According to PBEsol, triclinic PtPd$_{3}$Se$_{4}$S$_{4}$ [P$\bar{1}$] ((001) plane strained biaxially by +3%) has an avg. in-plane stress (+ = tension) of 3.595 GPa.
At the PBE level, BaSr2MgGe2O8 [P-3m1] (-4.5% biaxial strain in the (0001) plane) shows an avg. in-plane stress (+ = tension) of -10.53 GPa.
At the rev-vdW-DF2 level, hexagonal ordered W$_{0.5}$Mo$_{0.5}$Te$_{2}$ [P$\bar{6}$m2] ((0001) plane strained biaxially by -1.6%) shows an avg. in-plane stress (+ = tension) of -2.541 GPa.
At the LDA level, CsCl-type GaCo ((001) plane strained biaxially by -4.5%) (remark: doubtful) shows an avg. in-plane stress (+ = tension) of -6.128 GPa.
At the PBE level, hexagonal CuIr [P$\bar{6}$m2] ((0001) plane strained biaxially by +1.5%) (remark: doubtful) shows an avg. in-plane stress (+ = tension) of 6.861 GPa.
According to PBEsol, orthorhombic NiCoB$_{2}$ [Amm2] ((001) plane strained biaxially by -1.5%) (remark: doubtful) has an avg. in-plane stress (+ = tension) of -7.552 GPa.
At the PBE+D4 level, orthorhombic AlGa$_{3}$InSb$_{5}$ [Imm2] ((001) plane strained biaxially by -2.4%) shows an avg. in-plane stress (+ = tension) of -1.985 GPa.
At the PBEsol level, cubic TiSrO$_{3}$ [Pm$\bar{3}$m] ((001) plane strained biaxially by +2%) shows an avg. in-plane stress (+ = tension) of 7.026 GPa.